[DD-RSH-CAM] wurtzite cadmium selenide, Bi_Se: minimum Bi–Se interatomic distance in charge state +5 = 2.72 Å, bismuth displacement from the lattice site in the +5 charge state = 3.10 Å, minimum Bi–Se interatomic distance in charge state +3 = 2.75 Å, bismuth displacement from the lattice site in the +3 charge state = 2.35 Å, minimum Bi–Cd interatomic distance in charge state +1 = 2.87 Å, bismuth displacement from the lattice site in the +1 charge state = 0.07 Å